DFT results

Sn3Si7 (space group I-4m2), -0.5% (001) biaxial strain by HSE12s => mean density of states in a window of roughly ±0.2 eV centred on EF 0.081 states/eV per atom, strain energy 0.546 meV per atom, average in-plane normal stress (+ tensile, − compressive) -0.725 GPa
SnSc2Se (space group R-3m), at the lattice parameters of Sc2GeSe by AM05 => mean density of states in a window of roughly ±0.2 eV centred on EF 0.456 states/eV per atom, mean carrier speed at the Fermi energy 3.716 10⁵ m/s
CuRh2Nb (space group P4/mmm) by vdW-DF3-opt1 => mean density of states in a window of roughly ±0.2 eV centred on EF 0.257 states/eV per atom, mean carrier speed at the Fermi energy 4.841 10⁵ m/s
Ir2TaSc (space group Cmmm) by DFT-r2SCAN => mean density of states in a window of roughly ±0.2 eV centred on EF 0.674 states/eV per atom, mean carrier speed at the Fermi energy 4.569 10⁵ m/s, ħω_p (directional average) 5.324 eV, mean ρ0 × λ over crystal directions 9.571 10⁻¹⁶ Ω m²